First-principles data

| Formula | Space group | Case | Functional | Remark | Result |
|---|---|---|---|---|---|
| TiSi2 | Cmcm | Pd on Ti's site | r2SCAN meta-GGA | - | net Bader charge of palladium -0.82 e; local magnetic moment on Pd 0 μB; V_rel 6.1 Å3; shortest palladium-silicon distance 2.32 angstrom |
| Ru | P63/mmc, no. 194 | cleavage through a sheet of Rh on Ru sites in the (0001) plane, Rh coverage 3.95 atoms nm⁻² or 1 per 4 primitive 1×1 cells, no net cell charge, cleavage through a 2.13 Å interlayer gap | RPBE on rescaled r2SCAN geometries | not checked against measurements | ideal work of separation to form two relaxed surfaces 4.65 J m⁻² |
| Al(111) clean surface | - | reaction OMe* → H2C=O* + H* (ligand's decomposition on a metal; following MeOH → OMe* + H), surface cell area 1.10 nm² | r2SCAN+rVV10 | - | TS bond length of the C–H bond that is cleaved 1.60 angstrom; lower bound on the imaginary frequency of the transition state 1239 cm^-1 |
| HNEtMe adsorbed on Si(111), with one H on each top Si atom | - | intact molecule, surface coverage 0.87 nm^-2 | HSE06-D3//r2SCAN+rVV10 | not checked against measurements | Ead (negative values indicate attraction to the surface) -0.33 eV |
| gaseous Co(CO)2 | - | name: dicarbonylcobalt | G0W0@ωB97X-D3(BJ)//ωB97X-D3(BJ) | not checked against measurements | binding energy of occupied level 7 counted down from the HOMO, degenerate levels counted once 14.6 eV; binding energy of occupied level 8 counted down from the HOMO, degenerate levels counted once 16.2 eV; binding energy of occupied level 9 counted down from the HOMO, degenerate levels counted once 16.2 eV; binding energy of occupied level 10 counted down from the HOMO, degenerate levels counted once 19.2 eV; binding energy of occupied level 11 counted down from the HOMO, degenerate levels counted once 35.3 eV |
| Si on Hf's site in a stack of monoclinic HfO2(001) between TaC(001) electrodes | - | 3.2 Å from the electrode's outer plane at interface 1, in the monoclinic HfO2, at a site bonded to 1 C + 5 O, 7.5×10¹³ per cm² | DFT (PBEsol) | one site in one model; the defect moves or rebonds away from this site; includes another atom's leaving its site; includes a wider rearrangement of the stack; not checked against measurements | E^f (electrode Fermi level, μ_Si from Si, μ_Hf from hcp Hf) 2.21 eV |
| amorphous Si3N4 with 4.3 F and 4.3 NH per nm² | - | C atom (bonded to H and 2 C; one of 3 alike) of intact adsorbed pyridine, coverage 0.86 per nm² | PBEsol ΔSCF on r2SCAN+rVV10 geometries | not checked against measurements; one small patch, and a learned potential made the glass; the surface is metastable, as it has a lower form; less sure, as electrons probably drifted into a level that the hole pulls down | C 1s core-level shift relative to C bonded to H and 2 C in gas-phase pyridine, averaged over 3 such atoms 0.31 eV |
| Os/Cu(110) (single adatom) | - | - | RPBE | the same calculation in r2SCAN+rVV10 missed its lab check on barriers; the adatom is metastable, as it's lower once it enters or rearranges the surface | adatom–substrate atom exchange barrier 0.212 eV |
| one Sr atom on a perfect, vacancy-free 1T-HfS2 ML sheet (freestanding) | - | - | RPBE on r2SCAN+rVV10 geometries | not checked against measurements; may not be converged; assumes that the spin changes freely | barrier to cross the sheet from its landing position 5.53 eV |
| Cu substituting for Si at the coincidence interface of tetragonal WSi2(110) with Ti-terminated TiN(111) | - | one solute atom per 0.71 nm², matched at 4:9 surface cells, rotated by 0.2°, TiN strained by 1.2% and 0.4% | RPBE | not checked against measurements; an idealized interface, with no sites tried inside the TiN | ΔE_seg for the lowest-energy segregation site, bulk WSi2 substitutional reference (negative = attractive) -0.02 eV |
| Ge(100)-(2×1), with one H on each dimer atom | - | reaction Ge-H* + InMe3 → Ge-Me* + InHMe2 (ligand's swap with surface hydrogen), 1.28 nm² cell | transition-state theory on HSE06-D3(BJ)//r2SCAN+rVV10 | not checked against measurements | log₁₀ of the first-order rate constant for reaction from the adsorbed state, in s⁻¹, at 300 °C 1.3; log₁₀ of the first-order rate constant for reaction from the adsorbed state, in s⁻¹, at 400 °C 3.0 |
| freestanding (001)-oriented Hf0.5Zr0.5O2 thin film 6 cation layers thick, cut from the ferroelectric orthorhombic Pca2_1 phase | - | P along c, Hf and Zr in alternate planes, 1×2 periodicity, 2 OH⁻ on the positive polar surface and 2 H⁺ on the negative polar surface, doping 2 In_Hf and 1 V_O per 53 Å², dopant sites in the central layers | r2SCAN+rVV10 | not checked against measurements; includes a rearrangement of a face | solution energy per In, taking up bixbyite In2O3 and giving off monoclinic HfO2 0.252 eV per In |
| hydroxylated α-cristobalite SiO2(101) (single silanols, 4.9 OH/nm²) | - | C atom (in C7H14HfN3; bonded to 3 H and N; one of 2 alike) of the adsorbed product of the step O-Hf(C5H5)(NMe2)2* + N2H4 → O-Hf(C5H5)(NMe2)(NHNH2)* + HNMe2 (earlier: HfCp(NMe2)3 binds at O-H and loses NMe2 as HNMe2), coverage 0.61 × 10¹⁴ cm⁻² | PBEsol ΔSCF on r2SCAN+rVV10 geometries | not checked against measurements; the product may have lower forms | carbon 1s binding energy relative to that of C bonded to 3 H and one N in cyclopentadienyl tris(dimethylamino)hafnium vapour 0.36 eV |
| Ta(CH3)3Cl2 adsorbed on Si-terminated TaSi2(10-12) precovered with 11.8 Si per nm² | - | 1.53 nm² cell | optB88-vdW//rev-vdW-DF2 | the same calculation in rev-vdW-DF2 missed its lab check on clean surfaces | adsorption energy, with more negative values meaning stronger binding -0.88 eV; ΔE_ads relative to the clean surface (positive = weaker adsorption) 0.21 eV |
| TiN(111), with a full layer of NH in the places of the next N | - | C atom (in C5H5Mg; bonded to H, 2 C and Mg; one of 5 alike) of the adsorbed product of the step N-H* + MgCp2 → N-Mg(C5H5)* + CpH, coverage 1.08 per nm² | r2SCAN ΔSCF on r2SCAN+rVV10 geometries | not checked against measurements; an idealized termination; the product may have lower forms | initial-state part of the C 1s shift (relative to C bonded to H, 2 C and Mg in gaseous MgCp2, after adding the adsorbate-free surface's work function) -1.06 eV |
| HfZrO4 | Pc, no. 7 | manganese-for-hafnium substitution (Mn_Hf), polar orthorhombic phase, Hf and Zr in alternate (001) planes, charge 0, spin 3/2, about C1 symmetry, nucleus: Zr with 7 O at 2.03 to 2.31 Å, 3.38 Å from the atom with the most spin | PBEsol on HSE06 geometries | not checked against measurements | quadrupole interaction constant eQV_zz/h for zirconium-91 -25.9 MHz |